- potassium sodium plutonium selenide (K₃NaPu₂Se₆) (space group C2/m): r2SCAN+rVV10 average Bader volume of K 21.7 Å³, average Bader volume of Na 9.7 Å³, average Bader volume of Pu 20.4 Å³, average Bader volume of Se 39.4 Å³
- lithium mercury indium bromide (LiHgInBr₄) (space group C2/m): r2SCAN+rVV10 average Bader volume of Li 4.0 Å³, average Bader volume of Hg 40.9 Å³, average Bader volume of In 18.5 Å³, average Bader volume of Br 41.1 Å³
- Ni₅Ir₄Ga₄ intermetallic (space group I4/m): r²SCAN average Bader volume of Ni 11.1 Å³, average Bader volume of Ir 16.5 Å³, average Bader volume of Ga 10.7 Å³
- Sc2RuZnC (space group P4/mmm): r²SCAN average Bader volume of Sc 11.0 Å³, average Bader volume of Ru 22.0 Å³, average Bader volume of Zn 23.4 Å³, average Bader volume of C 12.0 Å³